DFT results

Formula & Symmetry & Functional & Hole mass (harmonic mean over directions) [m_e] \\
\hline
rhombohedral ordered Sn$_{0.2}$Ge$_{0.8}$S$_{0.2}$Te$_{0.8}$ & R3m & r2SCAN & 0.063 \\